Simulation summary

According to DFT (LDA), Au$_{3}$Ni$_{5}$ (space group I4/mmm, no. 139) (under biaxial strain of -2% in the (110) plane) has an electronic DOS in a window of about ±0.2 eV centered on the Fermi energy of 1.563 states/eV per atom, a spin polarization near the Fermi level of -67.62 % and a maximum local spin moment of 0.527 Bohr magnetons. At the WC level, Co2Cu2Al (space group Imm2) shows an electronic DOS in a window of about ±0.2 eV centered on the Fermi energy of 0.660 states/eV per atom, a spin polarization near the Fermi level of -38.46 % and a maximum local spin moment of 1.510 Bohr magnetons. According to DFT (LDA), Hf$_{3}$N$_{4}$Zr (space group Cmmm, no. 65) has an electronic DOS in a window of about ±0.2 eV centered on the Fermi energy of 0.326 states/eV per atom. According to DFT-PBEsol, B2 RuAl (space group Pm-3m) (+2% biaxial strain in the (111) plane, other dimensions held) has an electronic DOS in a window of about ±0.2 eV centered on the Fermi energy of 0.823 states/eV per atom, a mean Fermi velocity ⟨v$_{F}$⟩ of 5.399 10⁵ m/s, an energy relative to the unstrained structure of 16.58 meV per atom and a mean biaxial stress (tension positive) of 9.545 GPa. At the WC level, CoGeNiSi (space group P2$_{1}$, no. 4) (under biaxial strain of -1.6% in the (001) plane) shows an electronic DOS in a window of about ±0.2 eV centered on the Fermi energy of 0.413 states/eV per atom, an energy relative to the unstrained structure of 5.231 meV per atom and a mean biaxial stress (tension positive) of -4.775 GPa. According to DFT-r2SCAN, K2PbSiO4 (space group Pmmm) has an electronic DOS in a window of about ±0.2 eV centered on the Fermi energy of 0.240 states/eV per atom. At the DFT-PBE level, NiCu2Zn (space group P4/mmm) shows an electronic DOS in a window of about ±0.2 eV centered on the Fermi energy of 0.274 states/eV per atom and a mean Fermi velocity ⟨v$_{F}$⟩ of 6.673 10⁵ m/s. At the DFT (LDA) level, MoN$_{2}$V (space group P4/mmm, no. 123) shows an electronic DOS in a window of about ±0.2 eV centered on the Fermi energy of 0.805 states/eV per atom and a maximum local spin moment of 0.000 Bohr magnetons.